Computed values

Calculations on Pa-3 SrN2O6(111) on P-6m2 InSe(0001) with r2SCAN+rVV10 yield an ideal work of separation of 0.17 J/m2, a minimum atom–atom distance between film and substrate of 3.21 Å and an interface dipole potential step ΔV of -0.01 eV.
With r2SCAN with hybrid band edges, we obtain for a 4H-SiC channel with an a-Zr₀.₈Ho₀.₂O₁.₉ dielectric (remark: a learned potential made the glass; this method failed a lab check: barrier for electrons; 4f levels left out) a ΔEc (insulator relative to the semiconductor) of 0.345 eV.
With r2SCAN+rVV10 with HSE06 band edges, we obtain for Cmc21 Bi2SiO5(100) on F-43m CuCl(100) a valence band step from the substrate to the film of -2.72 eV.
Calculations on the Mo₃Os/3C-SiC(001) interface with DFT (r2SCAN) yield an interface energy of 2.24 J/m2.
Calculations on the amorphous-SiO₂/mostly crystalline HfO₂ interface with an oxide layer of Lu and Nb in a 75:25 ratio with r2SCAN with HSE06's opening (remark: a learned potential made the glass) yield a computed energy gap of the slab of 4.433 eV.
Calculations on Zr5Si3 on Si(111), with segregated Se with DFT (r2SCAN) yield an interface energy of 0.37 J/m2.
With DFT (r2SCAN), we obtain for Ru₃Pd deposited on a-ZrO₂ (remark: a learned potential made the glass) a metal work function after separation from the dielectric of 4.545 eV and an unrelaxed work of separation of 1.558 J/m2.
With r2SCAN with HSE06 band edges, we obtain for α-FeSi2 on InAs(110) (remark: this method failed a lab check: a barrier's change between two contacts on one III–V crystal; this method failed a lab check: a barrier's change between two nitrides or other such compounds on Si or Ge) a Schottky barrier height for electrons of -0.49 eV and a Schottky barrier height for holes of 0.74 eV.
Calculations on the hexagonal Ta₃AlC₂(0001)/cubic sodium selenide (111) interface with r2SCAN+rVV10 with HSE06 band edges (remark: this method failed a lab check: a barrier's change between two metals on one substrate) yield a Schottky barrier height for electrons of 0.05 eV and a Schottky barrier height for holes of 2.90 eV.
Calculations on the ZrCr₂/silicon(001) interface with r2SCAN with HSE06 band edges (remark: this method failed its lab check) yield a Schottky barrier height for electrons of 0.46 eV and a Schottky barrier height for holes of 0.66 eV.
Calculations on a 4H-SiC channel with an a-Hf₀.₆Ti₀.₄O₂ dielectric with dielectric-dependent PBE0 (remark: a learned potential made the glass) yield a computed Eg of the dielectric of 5.333 eV.
Calculations on cubic rhodium silicide (100) deposited on cubic copper tantalum sulfide (100) with r2SCAN+rVV10 (remark: this method failed a lab check: work of separation) yield an ideal work of separation of 0.99 J/m2.
Calculations on the interface of β-(Al0.125Ga0.875)2O3 with β-Al0.25In0.25Ga1.5O3 on β-(Al0.125Ga0.875)2O3(010) with a dielectric-dependent hybrid with spin–orbit coupling (remark: this method failed a lab check: barrier for holes) yield a valence band step from the second layer to the first layer of -0.017 eV.
Calculations on crystalline W₃Nb deposited on a-ZrO₂, with 7 O/nm² at the interface with r2SCAN with HSE06 band edges (remark: a learned potential made the glass; doubtful) yield a Schottky barrier height for holes of 3.49 eV.
Calculations on rhombohedral nickel carbide (01-12) deposited on chalcopyrite-type CuPN₂(100) with r2SCAN+rVV10 yield a minimum atom–atom distance between film and substrate of 1.90 Å.
With r2SCAN+rVV10, we obtain for monolayer ZrSe2 on TiTe2 an unrelaxed work of separation W_sep of 0.324 J/m2, a sheet-to-surface distance of 3.19 Å, a WF of the contact of 5.040 eV and a vacuum level with the sheet relative to that without it of 0.201 eV.